Crystal, System, Functional, Remark, Result
α-cristobalite SiO₂(101) with 4.9 Si-H per nm², "etch step (*O)3SiH + HF(g) + H2O(g) → (*O)2SiHF + *OH + H2O(g) (HF breaking the Si-O back bond, with H2O as the proton's relay), 1.63 nm² slab model", HSE06-D3(BJ)//r2SCAN+rVV10 with a CCSD(T) cluster correction, not checked against measurements; a better way to the gas may need less, desorption energy of the gaseous product 0.45 eV
Ti at the coincidence boundary between Rh (111) and TiN (001), "one solute atom per 1.00 nm², with TiN strained 2.4% and -0.8% to fit a 16:11 surface-cell match at 4.3° rotation", DFT-PBEsol, "the same calculation in r2SCAN missed its lab check; an idealized interface, with no sites tried inside the TiN", Rice-Wang change in the work of separation per solute atom (negative if embrittling) (solute on the TiN fracture surface) 4.72 eV
adsorbate-free Al(111) surface, "ordered monolayer of the amine C12H27N (R-NH2 → RNH2*, R = dodecyl), 4.15 molecules per square nanometre, with 2 in the computational cell", rev-vdW-DF2, -, number of gauche bonds in the tails 0 per cell; mean number of bonds to the surface 1 per molecule; mean bond length from the molecule's N to the surface's Al 2.15 Å
"one H₂ molecule on suspended, defect-free monolayer WS₂ in the 1H phase", at the TS for diffusion through the layer, r2SCAN+rVV10, "the gas bonds to the opening on its way, and may stay there; the molecule splits and forms again on the way", harmonic wavenumber of the guest with the sheet held still (highest mode) 2471 cm-1; harmonic wavenumber of the guest with the sheet held still (2nd highest mode) 1810 cm-1; harmonic wavenumber of the guest with the sheet held still (3rd highest mode) 1007 cm-1; harmonic wavenumber of the guest with the sheet held still (4th highest mode) 561 cm-1; harmonic wavenumber of the guest with the sheet held still (5th highest mode) 502 cm-1; imaginary wavenumber along the path with the sheet held still 598 cm-1